Compound; System; Theory; Result
Al(CH3CH(CH2)CH3)3 adsorbed on Al-terminated θ-CuAl2(001) precovered with 1.6 acac per nm²; 1.83 nm² cell, acac: acetylacetonate; rev-vdW-DF2; "shortest bond from adsorbate Al to surface Al 2.63 Å; shortest bond from adsorbate C to surface Al 2.12 Å; longest Al-C bond length within the adsorbate 2.37 Å; longest C-C bond length within the adsorbate 1.55 Å; Al-H bond length within the adsorbate 1.96 Å"
Al(C2H5)2(ads) on Al3Sc(111) with Al/Sc termination; -; rev-vdW-DF2; "shortest bond from adsorbate Al to surface Al 2.68 Å; shortest bond from adsorbate Al to surface Sc 2.83 Å; shortest bond from adsorbate C to surface Sc 2.72 Å; shortest bond from adsorbate H to surface Sc 2.27 Å; longest Al-C bond length within the adsorbate 2.03 Å; C-C bond length within the adsorbate 1.54 Å"